DFT results

formula, system, functional, remark, result
a free-standing (001) film of 6 cation layers cut from polar orthorhombic (Pca21) HfO2, "polar axis c, with 2 × (F⁻ added on the positive face and O replaced by F on the negative face) per 26 Å² cell, faces named by its polarization as cut", HSE06 on r2SCAN+rVV10 geometries, "not checked against measurements; the film left that phase as it relaxed, and what it became depends on the search; rough, as the bare film leaves this phase", "energy change from the bare film (per pair of charges put on the faces, taking up HF and giving off H2O, negative if favorable) -2.677 eV"
a free-standing (011) film of 8 cation layers cut from polar orthorhombic (Pca21) ZrO2, "polar axis c, with 1 HF taken up on each face per 38 Å² cell", PBEsol on r2SCAN+rVV10 geometries, "not checked against measurements; includes the effect of the field from its faces' net charge; it may have no barrier to the lower form; rough, as the bare film leaves this phase; only metastable", "energy change from the bare film (per HF taken up, negative if favorable) -1.396 eV"